Relaxed structures from a DFT study of Bi on P's site at the P core of the 90° Shockley partial in InP (F-43m)

They can include metastable forms and reference structures, such as a clean host or a free molecule. Learned potentials proposed many of the starting structures, and made any amorphous part.

The defect in the dipole's cell (BiIn288P287, charge +2, net moment 2 μB), relaxed in r2SCAN:
576
Lattice="20.4103 -20.5032 0.021 22.9027 20.5032 -0.0398 0 0 16.707" pbc="T T T"
In 23.616 -16.655 0.014
In 18.702 -13.245 0.011
P 11.413 -10.67 0.025
In 8.955 -6.373 0.016
In 23.538 -6.403 -0.002
In 30.708 -6.419 0.013
P 30.789 -3.852 -0.001
P 37.708 -3.929 0.005
P 8.865 -3.808 0.017
In 3.97 -2.981 0.01
In 1.128 0.429 0.007
P 36.881 2.923 -0.001
In 39.3 3.845 -0.021
In 17.367 3.894 -0.013
In 24.485 3.867 -0.018
P 17.428 6.432 -0.002
P 24.594 6.421 -0.01
P 31.868 6.386 0.046
In 34.301 7.25 -0.001
In 19.826 7.28 -0.01
In 27.016 7.269 -0.002
P 12.65 9.802 -0.017
P 19.839 9.828 -0.002
P 27.052 9.83 -0.007
In 15.052 10.615 0.035
In 22.237 10.692 -0.013
In 29.47 10.686 0.006
P 22.187 13.249 -0.017
P 29.444 13.252 -0.014
In 17.403 14.027 -0.004
In 24.591 14.103 -0.021
In 19.659 17.485 -0.024
P 3.557 -0.442 0.075
In 8.25 0.433 0.055
In 14.632 0.631 0.141
In 31.839 3.815 0.13
P 15.025 13.155 0.1
In 33.203 -3.082 0.254
P 34.009 -0.622 1.004
In 11.932 0.63 1.623
P 36.087 -0.635 1.801
P 12.739 -3.75 1.94
In 12.665 -6.335 2.034
P 30.042 -0.488 2.002
In 25.337 0.452 2.006
P 11.414 3.084 2.026
In 6.75 3.907 2.04
In 9.056 7.3 2.028
P 17.637 -17.509 2.097
In 20.046 -16.647 2.101
P 19.918 -14.095 2.096
P 27.082 -14.054 2.07
In 15.029 -13.277 2.1
In 22.321 -13.24 2.094
P 15.035 -10.697 2.094
P 22.287 -10.684 2.088
P 29.449 -10.667 2.074
In 31.858 -9.884 2.083
In 10.208 -9.775 2.117
In 17.461 -9.837 2.095
In 24.684 -9.817 2.087
P 17.514 -7.267 2.097
P 24.721 -7.263 2.081
P 31.847 -7.35 2.086
P 10.224 -7.186 2.104
In 19.94 -6.417 2.089
In 27.12 -6.415 2.079
P 20.086 -3.855 2.091
P 27.226 -3.858 2.068
P 5.231 -3.814 2.108
In 36.539 -3.159 2.119
In 15.25 -2.975 2.053
In 22.511 -2.975 2.078
In 29.624 -3.03 2.083
In 7.65 -2.922 2.14
P 15.826 -0.459 2.108
P 22.902 -0.431 2.06
In 4.807 0.435 2.134
In 18.233 0.435 2.071
In 40.897 0.451 2.063
P 4.397 2.977 2.075
P 18.488 2.98 2.073
P 25.689 2.995 2.065
In 35.545 3.716 2.084
In 28.147 3.834 2.076
In 20.893 3.858 2.072
In 13.782 3.973 2.076
P 35.505 6.312 2.07
P 20.998 6.411 2.078
P 28.23 6.4 2.085
P 13.838 6.493 2.082
In 16.251 7.265 2.092
In 23.402 7.283 2.078
In 30.661 7.251 2.138
P 16.255 9.802 2.116
P 23.435 9.841 2.078
P 30.696 9.83 2.099
In 18.644 10.665 2.09
In 25.846 10.7 2.079
P 18.597 13.214 2.093
P 25.815 13.261 2.071
In 20.983 14.084 2.078
In 28.229 14.128 2.076
P 20.857 16.638 2.064
In 23.242 17.51 2.055
P 22.888 20.058 2.063
In 34.229 -6.533 2.215
P 33.025 2.891 2.244
P 7.276 -0.376 2.252
P 34.174 -3.992 2.389
In 32.342 0.427 2.671
P 12.354 -0.462 3.903
In 28.819 0.426 4.037
In 37.141 0.433 4.018
In 11.617 -2.937 4.094
P 26.427 -0.436 4.126
P 39.609 -0.439 4.072
P 14.927 2.989 4.127
In 39.299 3.84 4.136
In 10.238 3.974 4.137
P 10.253 6.503 4.119
P 24.455 16.651 4.148
In 19.659 17.522 4.14
P 21.24 -17.521 4.188
In 23.635 -16.658 4.19
P 16.28 -14.106 4.182
P 23.51 -14.106 4.183
In 18.7 -13.25 4.182
In 25.899 -13.243 4.176
P 11.416 -10.686 4.195
P 18.678 -10.689 4.178
P 25.854 -10.694 4.173
In 28.248 -9.861 4.167
In 13.832 -9.788 4.174
In 21.091 -9.835 4.176
P 21.14 -7.275 4.171
P 28.247 -7.323 4.17
P 13.859 -7.2 4.153
In 30.659 -6.586 4.18
In 16.307 -6.384 4.178
In 23.545 -6.404 4.168
In 9.024 -6.257 4.195
P 30.637 -4.064 4.157
P 37.728 -3.915 4.216
P 16.419 -3.812 4.181
P 23.681 -3.848 4.161
P 9.056 -3.646 4.201
In 3.952 -2.988 4.19
In 18.889 -2.985 4.171
In 26.088 -2.983 4.155
P 3.59 -0.441 4.195
P 19.302 -0.443 4.201
In 1.175 0.436 4.17
In 14.72 0.436 4.208
In 21.743 0.441 4.162
P 29.344 2.948 4.182
P 22.062 2.988 4.16
P 36.861 2.972 4.151
P 7.869 3.104 4.151
In 17.322 3.844 4.16
In 24.486 3.864 4.151
P 17.414 6.391 4.175
P 24.601 6.424 4.163
P 31.87 6.355 4.24
In 34.304 7.228 4.164
In 12.648 7.313 4.166
In 19.81 7.257 4.168
In 27.022 7.286 4.166
P 12.642 9.844 4.17
P 19.834 9.809 4.174
P 27.072 9.854 4.165
In 15.054 10.62 4.203
In 22.23 10.68 4.169
In 29.491 10.738 4.174
P 22.186 13.236 4.165
P 29.503 13.318 4.16
In 17.407 14.036 4.19
In 24.586 14.095 4.16
In 31.84 3.776 4.327
P 15.035 13.157 4.253
In 8.351 0.592 4.394
In 32.926 -3.125 4.469
P 32.239 -0.637 5.128
In 10.848 0.622 5.632
P 30.161 -0.629 5.952
P 36.15 -0.5 6.137
P 20.096 -3.853 6.248
In 29.579 -3.124 6.232
P 22.909 -0.436 6.244
In 40.847 0.433 6.163
In 25.322 0.463 6.23
P 25.67 3.006 6.246
P 11.427 3.056 6.176
In 20.885 3.849 6.248
In 13.799 3.9 6.201
In 28.114 3.858 6.239
P 13.834 6.439 6.234
In 9.059 7.297 6.223
P 25.807 13.245 6.248
In 20.984 14.094 6.249
In 28.219 14.103 6.246
P 20.853 16.652 6.231
In 23.239 17.523 6.233
P 22.879 20.073 6.205
P 17.612 -17.519 6.266
In 20.028 -16.661 6.272
P 19.906 -14.105 6.272
P 27.084 -14.059 6.278
In 22.312 -13.25 6.27
In 15.074 -13.23 6.271
P 15.053 -10.663 6.258
P 22.278 -10.693 6.267
P 29.449 -10.667 6.259
In 31.853 -9.865 6.285
In 10.212 -9.778 6.28
In 17.479 -9.822 6.263
In 24.674 -9.827 6.259
P 17.527 -7.259 6.253
P 24.706 -7.274 6.26
P 31.846 -7.329 6.292
P 10.227 -7.189 6.279
In 19.952 -6.412 6.256
In 27.107 -6.445 6.261
In 12.666 -6.33 6.263
P 27.185 -3.892 6.257
P 5.21 -3.845 6.27
P 12.734 -3.739 6.269
In 15.233 -2.956 6.295
In 22.522 -2.979 6.25
In 36.518 -3.048 6.273
In 7.617 -2.937 6.272
In 4.664 0.432 6.325
In 18.125 0.433 6.294
P 4.39 2.983 6.268
P 18.472 2.973 6.253
In 35.642 3.843 6.276
In 6.752 3.9 6.266
P 20.993 6.405 6.257
P 28.221 6.418 6.258
P 35.557 6.403 6.253
In 16.237 7.252 6.259
In 23.4 7.273 6.252
In 30.648 7.281 6.294
P 16.251 9.791 6.282
P 23.433 9.83 6.257
P 30.692 9.851 6.266
In 18.644 10.649 6.263
In 25.844 10.685 6.255
P 18.606 13.197 6.267
In 34.241 -6.53 6.353
P 7.048 -0.436 6.354
P 15.658 -0.409 6.396
P 33.22 2.942 6.413
P 34.2 -3.987 6.457
In 33.862 0.464 6.785
P 10.707 -0.423 8.043
P 26.596 -0.427 8.246
In 29.082 0.437 8.183
In 37.368 0.397 8.186
In 25.89 -13.196 8.35
P 25.871 -10.65 8.349
In 28.271 -9.81 8.344
P 13.892 -7.241 8.328
In 16.331 -6.414 8.348
In 23.543 -6.4 8.349
P 16.474 -3.853 8.343
P 37.708 -3.928 8.348
P 23.687 -3.839 8.342
In 18.922 -3.003 8.343
In 26.095 -2.959 8.34
In 11.288 -2.937 8.271
P 19.335 -0.463 8.334
P 39.761 -0.453 8.29
In 21.743 0.444 8.32
P 36.886 2.933 8.341
P 7.94 2.991 8.332
P 22.06 2.989 8.337
P 29.379 2.98 8.301
P 14.947 3.135 8.334
In 39.3 3.849 8.327
In 10.282 3.924 8.268
In 17.366 3.895 8.342
In 24.483 3.87 8.336
P 24.594 6.423 8.345
P 10.254 6.458 8.302
In 12.652 7.267 8.324
In 19.825 7.28 8.347
In 34.305 7.252 8.341
P 12.649 9.8 8.335
P 27.052 9.83 8.348
In 22.236 10.693 8.345
P 22.187 13.249 8.341
P 29.445 13.251 8.342
In 17.402 14.028 8.346
In 24.591 14.104 8.336
P 24.466 16.66 8.322
In 19.653 17.495 8.323
P 21.226 -17.522 8.364
In 23.617 -16.654 8.369
P 16.283 -14.095 8.363
P 23.512 -14.098 8.36
In 18.702 -13.242 8.362
P 11.414 -10.668 8.374
P 18.675 -10.68 8.357
In 13.842 -9.814 8.352
In 21.089 -9.828 8.354
P 21.135 -7.266 8.35
P 28.301 -7.259 8.352
In 8.955 -6.373 8.37
In 30.702 -6.432 8.372
P 30.777 -3.866 8.355
P 8.866 -3.808 8.371
In 3.971 -2.981 8.367
P 3.558 -0.442 8.432
In 1.128 0.429 8.368
In 8.256 0.433 8.409
In 31.85 3.824 8.418
P 17.427 6.433 8.351
P 31.871 6.392 8.374
In 27.017 7.269 8.352
P 19.839 9.828 8.357
In 15.052 10.612 8.369
In 29.471 10.685 8.363
P 15.025 13.151 8.409
In 14.632 0.632 8.497
In 33.182 -3.101 8.608
P 33.946 -0.632 9.192
In 11.931 0.631 9.983
P 35.993 -0.626 10.106
P 12.74 -3.749 10.293
P 30.019 -0.479 10.345
In 25.346 0.451 10.329
P 17.632 -17.509 10.446
P 19.915 -14.096 10.448
P 27.08 -14.059 10.423
In 22.319 -13.241 10.447
P 15.038 -10.689 10.447
P 22.285 -10.685 10.44
P 29.443 -10.676 10.427
In 31.852 -9.897 10.436
In 17.464 -9.833 10.448
In 24.682 -9.818 10.44
P 31.84 -7.364 10.442
P 17.516 -7.264 10.449
P 24.718 -7.264 10.435
In 19.943 -6.416 10.441
In 27.117 -6.414 10.435
In 12.665 -6.335 10.386
P 20.089 -3.853 10.442
P 27.228 -3.856 10.426
In 36.532 -3.137 10.449
In 15.25 -2.974 10.406
In 22.514 -2.975 10.425
In 29.631 -3.032 10.443
P 22.908 -0.431 10.398
In 18.234 0.436 10.425
In 40.862 0.447 10.403
P 4.397 2.974 10.43
P 18.488 2.983 10.428
P 25.698 2.994 10.41
P 11.415 3.086 10.38
In 35.555 3.738 10.415
In 28.161 3.826 10.421
In 6.75 3.903 10.394
In 20.894 3.857 10.427
In 13.783 3.974 10.43
P 35.511 6.33 10.419
P 20.998 6.411 10.434
P 28.237 6.393 10.433
P 13.837 6.494 10.435
In 9.053 7.293 10.381
In 16.249 7.27 10.443
In 23.402 7.282 10.434
P 23.436 9.839 10.435
In 18.639 10.669 10.445
In 25.847 10.698 10.435
P 18.589 13.22 10.448
P 25.816 13.259 10.427
In 20.977 14.089 10.431
In 28.23 14.125 10.432
P 20.846 16.644 10.415
In 23.233 17.512 10.408
P 22.863 20.059 10.412
In 20.041 -16.649 10.454
In 15.034 -13.267 10.452
In 10.209 -9.776 10.469
P 10.225 -7.188 10.457
In 34.241 -6.601 10.54
P 5.233 -3.816 10.464
In 7.651 -2.922 10.495
P 15.827 -0.457 10.462
In 4.811 0.433 10.489
P 33.03 2.968 10.543
In 30.673 7.235 10.486
P 16.249 9.807 10.461
P 30.701 9.818 10.45
P 7.28 -0.377 10.606
P 34.208 -4.076 10.678
In 32.34 0.517 10.8
P 12.356 -0.463 12.26
In 11.618 -2.938 12.448
P 39.57 -0.436 12.417
In 28.778 0.435 12.385
In 37.085 0.437 12.377
P 21.235 -17.523 12.54
In 23.63 -16.662 12.543
P 16.279 -14.106 12.534
P 23.505 -14.111 12.535
In 18.699 -13.251 12.534
In 25.893 -13.251 12.529
P 11.418 -10.681 12.548
P 18.677 -10.691 12.531
P 25.845 -10.704 12.527
In 28.238 -9.878 12.52
In 13.834 -9.783 12.526
In 21.09 -9.837 12.529
P 21.136 -7.277 12.524
P 28.228 -7.344 12.525
P 13.86 -7.197 12.506
In 30.636 -6.609 12.534
In 16.308 -6.382 12.53
In 23.54 -6.407 12.521
In 9.024 -6.259 12.549
P 30.614 -4.091 12.523
P 23.674 -3.85 12.512
P 16.421 -3.81 12.533
In 3.949 -2.99 12.542
In 18.892 -2.984 12.522
In 26.08 -2.985 12.509
P 3.583 -0.442 12.544
P 26.391 -0.437 12.461
In 1.166 0.433 12.513
In 21.756 0.438 12.51
P 29.351 2.947 12.534
P 14.927 2.99 12.482
P 22.069 2.986 12.511
P 36.847 2.982 12.497
P 7.87 3.102 12.505
In 17.322 3.849 12.514
In 39.293 3.837 12.484
In 24.496 3.856 12.502
In 10.238 3.974 12.491
P 17.41 6.397 12.529
P 24.607 6.418 12.515
P 10.251 6.502 12.473
In 34.308 7.235 12.515
In 12.647 7.311 12.521
In 19.808 7.259 12.522
In 27.029 7.279 12.517
P 12.641 9.841 12.524
P 19.83 9.811 12.527
P 27.076 9.848 12.517
In 22.227 10.681 12.522
In 29.497 10.727 12.528
P 22.181 13.237 12.516
P 29.505 13.309 12.514
In 17.395 14.051 12.54
In 24.582 14.095 12.512
P 24.45 16.651 12.498
In 19.643 17.528 12.49
P 37.705 -3.894 12.562
P 9.058 -3.648 12.555
P 19.311 -0.442 12.551
In 14.721 0.437 12.563
P 31.879 6.346 12.598
In 15.057 10.61 12.559
P 15.034 13.143 12.608
In 8.353 0.59 12.749
In 31.853 3.76 12.676
In 32.979 -3.338 12.764
Bi 32.415 -0.595 13.499
In 10.85 0.62 13.991
P 29.93 -0.629 14.388
P 36.16 -0.482 14.546
In 40.841 0.432 14.499
P 11.427 3.056 14.531
P 17.603 -17.521 14.618
In 20.022 -16.665 14.624
P 19.902 -14.109 14.626
P 27.082 -14.061 14.631
In 22.308 -13.256 14.624
In 15.089 -13.212 14.624
P 22.271 -10.699 14.621
P 29.447 -10.671 14.613
P 15.059 -10.65 14.612
In 31.85 -9.868 14.64
In 10.212 -9.78 14.636
In 17.484 -9.816 14.617
In 24.667 -9.836 14.613
P 17.528 -7.255 14.607
P 24.691 -7.286 14.615
P 31.847 -7.333 14.645
P 10.228 -7.19 14.633
In 27.09 -6.462 14.617
In 19.953 -6.411 14.61
In 12.666 -6.33 14.617
P 20.094 -3.853 14.601
P 27.155 -3.916 14.612
P 5.209 -3.847 14.62
P 12.735 -3.739 14.623
In 29.543 -3.137 14.599
In 15.235 -2.955 14.648
In 22.52 -2.98 14.603
In 36.513 -3.042 14.642
In 7.616 -2.938 14.624
P 22.909 -0.438 14.6
In 18.133 0.433 14.645
In 25.324 0.46 14.589
P 4.388 2.982 14.62
P 18.474 2.974 14.605
P 25.678 3.002 14.601
In 20.889 3.846 14.599
In 6.75 3.898 14.619
In 13.799 3.901 14.556
In 28.123 3.855 14.597
In 35.679 3.894 14.634
P 13.834 6.44 14.589
P 20.995 6.402 14.608
P 28.225 6.415 14.614
P 35.571 6.441 14.611
In 9.058 7.293 14.578
In 16.235 7.256 14.617
In 23.402 7.269 14.602
P 16.247 9.796 14.647
P 23.433 9.828 14.607
P 30.696 9.84 14.622
In 18.639 10.655 14.615
In 25.844 10.682 14.605
P 18.598 13.204 14.616
P 25.806 13.242 14.598
In 20.978 14.095 14.6
In 28.218 14.101 14.596
P 20.844 16.653 14.579
In 23.232 17.522 14.583
P 22.875 20.073 14.551
In 34.257 -6.575 14.733
P 7.044 -0.438 14.706
P 15.664 -0.409 14.749
In 4.66 0.43 14.673
In 30.656 7.267 14.656
P 34.222 -4.041 14.836
P 33.25 3.037 14.821
In 34.024 0.666 15.462
P 10.699 -0.425 16.398
In 11.288 -2.938 16.625
P 26.558 -0.428 16.634
In 29.029 0.444 16.578
In 37.44 0.391 16.563
In 10.281 3.924 16.622
P 21.224 -17.522 16.715
P 16.282 -14.098 16.718
P 23.512 -14.098 16.713
In 25.89 -13.195 16.703
P 18.673 -10.682 16.711
P 25.873 -10.649 16.703
In 13.841 -9.814 16.708
In 21.087 -9.83 16.709
In 28.274 -9.808 16.698
P 21.13 -7.269 16.706
P 28.306 -7.256 16.703
P 13.891 -7.242 16.683
In 16.331 -6.414 16.703
P 16.474 -3.854 16.697
P 23.675 -3.842 16.699
In 18.922 -3.003 16.698
In 26.081 -2.963 16.695
P 19.338 -0.464 16.689
P 39.816 -0.459 16.654
In 21.748 0.442 16.678
P 7.938 2.992 16.686
P 22.062 2.987 16.69
P 29.368 2.982 16.674
P 14.948 3.135 16.688
P 10.254 6.459 16.657
In 12.652 7.269 16.679
P 24.464 16.66 16.67
